First-principles data

## α-cristobalite SiO₂(101) surface with 4.9 single silanol groups per nm², band of the Si-O stretch of OH bonded to Hf and Si (one mode per cell) at the reacting site after the step O-HfI3* + NH3 → O-HfI2(NH2)* + HI (earlier: HfI4 binds at O-H and loses I as HI), 1.6 nm² cell
r2SCAN+rVV10 results
remark: such values missed their lab check in r2SCAN+rVV10; the product may have lower forms
wave number (harmonic): 826 1/cm
harmonic frequency with H replaced by D: 842 1/cm